First-principles data

Task: estimate the r2SCAN+rVV10 shifted to the HSE06 gap result for SbTeAt [C2/m].
Answer: refractive index at 589 nm (at 21° from c) 3.93, refractive index at 589 nm (at 60° from a) 4.71 and refractive index at 589 nm (along b) 5.22

Q: What does r2SCAN shifted to the HSE06 gap give for O23 Rb6 Si10 [#38]?
A: The refractive index at 589 nm (along a) is 1.53, the refractive index at 589 nm (along b) is 1.54 and the refractive index at 589 nm (along c) is 1.54.

Task: estimate the r2SCAN+U shifted to the HSE06 gap result for F5 O7 V4 [#1].
Answer: refractive index at 589 nm (at 30° from c) 2.09, refractive index at 589 nm (at 44° from b) 2.19 and refractive index at 589 nm (at 25° from a) 2.40

Task: estimate the r2SCAN+U shifted to the HSE06 gap result for F5 Fe1 Li2 [#63].
Answer: refractive index at 589 nm (along a) 1.45, refractive index at 589 nm (along b) 1.46 and refractive index at 589 nm (along c) 1.49

Task: estimate the r2SCAN+rVV10 shifted to the HSE06 gap result for Cs2 S5 U2 [#64].
Answer: refractive index at 589 nm (along a) 2.37, refractive index at 589 nm (along b) 3.26 and refractive index at 589 nm (along c) 3.26

Q: What does r2SCAN+rVV10 shifted to the HSE06 gap give for As2 K1 Pb2 Rb1 [#156]?
A: The refractive index at 589 nm (across c) is 4.26 and the refractive index at 589 nm (along c) is 3.13.

Q: What does r2SCAN+U shifted to the HSE06 gap give for F11 Fe6 O1 [#8]?
A: The refractive index at 589 nm (along b) is 1.64, the refractive index at 589 nm (at 34° from a) is 1.68 and the refractive index at 589 nm (at 33° from c) is 1.99.

Q: What does r2SCAN+rVV10 shifted to the HSE06 gap give for Ag1 Cl5 Cs1 Y1 [#15]?
A: The refractive index at 589 nm (at 29° from a) is 1.72, the refractive index at 589 nm (at 45° from c) is 1.76 and the refractive index at 589 nm (along b) is 1.76.

Q: What does r2SCAN+U shifted to the HSE06 gap give for RbIn2CrF6 [Pnnm]?
A: The refractive index at 589 nm (along a) is 1.76, the refractive index at 589 nm (along b) is 1.79 and the refractive index at 589 nm (along c) is 1.80.

Q: What does r2SCAN+rVV10 shifted to the HSE06 gap give for Ca1 F10 Te2 [#15]?
A: The refractive index at 589 nm (along a) is 1.63, the refractive index at 589 nm (along b) is 1.63 and the refractive index at 589 nm (perpendicular to the ab plane) is 1.69.

Task: estimate the r2SCAN+rVV10 shifted to the HSE06 gap result for Ag3 Hf1 Te8 Y3 [#166].
Answer: refractive index at 589 nm (across c) 4.35 and refractive index at 589 nm (along c) 3.94

Q: What does r2SCAN shifted to the HSE06 gap give for C1 F2 Sm1 Tb1 [#156]?
A: The refractive index at 589 nm (across c) is 3.35 and the refractive index at 589 nm (along c) is 2.76.